{"formula": "dicobalt boride (Co2B)", "sg": "No. 140", "case": "(001) biaxial strain, ε = +1.6%", "xc": "r²SCAN", "lowest zone-center optical phonon frequency (negative if imaginary) [cm⁻¹]": 167.7}
{"formula": "Ta5W", "sg": "No. 123", "xc": "MACE-MPA-0 (machine-learned potential)", "lowest zone-center optical phonon frequency (negative if imaginary) [cm⁻¹]": 59.84}
{"formula": "MgAg2Te2", "sg": "No. 164", "xc": "AM05", "lowest zone-center optical phonon frequency (negative if imaginary) [cm⁻¹]": 65.62}
{"formula": "Pb4SnS4Se", "sg": "No. 166", "case": "(0001) biaxial strain, ε = -2%", "xc": "r²SCAN", "lowest zone-center optical phonon frequency (negative if imaginary) [cm⁻¹]": -27.02}
{"formula": "AgTaPt2", "sg": "No. 25", "xc": "GGA-PBEsol", "lowest zone-center optical phonon frequency (negative if imaginary) [cm⁻¹]": 74.52, "electron-phonon coupling constant λ": 0.422, "electron MFP at 300 K [nm]": 6.986}
{"formula": "Ti2MoAlN2", "sg": "Imm2", "case": "at 12 GPa", "xc": "GGA-PBEsol", "lowest zone-center optical phonon frequency (negative if imaginary) [cm⁻¹]": 163.1}
{"formula": "TaPd2Al", "sg": "No. 123", "case": "(001) biaxial strain, ε = +2%", "xc": "HISS+SOC", "lowest zone-center optical phonon frequency (negative if imaginary) [cm⁻¹]": 117.8}
{"formula": "ordered Mg0.5Cd1.5GeO4", "sg": "No. 166", "xc": "r²SCAN", "lowest zone-center optical phonon frequency (negative if imaginary) [cm⁻¹]": 63.07, "average lattice thermal conductivity at 300 K [W/(m K)]": 7.694, "lattice thermal conductivity perpendicular to the c axis at 300 K [W/(m K)]": 6.906, "c-axis component of the lattice thermal conductivity tensor at 300 K [W/(m K)]": 9.271, "Tr(κ_L)/3 at 300 K with zero isotopic mass variance [W/(m K)]": 7.839}
{"formula": "NaAgSe", "sg": "No. 216", "xc": "GGA-PBEsol", "lowest zone-center optical phonon frequency (negative if imaginary) [cm⁻¹]": 85.33}
{"formula": "ordered In0.6Al0.4P0.4As0.6", "sg": "No. 160", "case": "in the In3Ga2P2As3 lattice", "xc": "MACE-MPA-0 (machine-learned potential)", "lowest zone-center optical phonon frequency (negative if imaginary) [cm⁻¹]": 36.15}
{"formula": "ordered Cd0.25Hg0.25Zn0.5S", "sg": "No. 8", "xc": "Stillinger-Weber (force field)", "lowest zone-center optical phonon frequency (negative if imaginary) [cm⁻¹]": 71.86}
{"formula": "Ta2CrMn2Co", "sg": "No. 12", "xc": "PET-OMat-S (machine-learned potential)", "lowest zone-center optical phonon frequency (negative if imaginary) [cm⁻¹]": 120.4}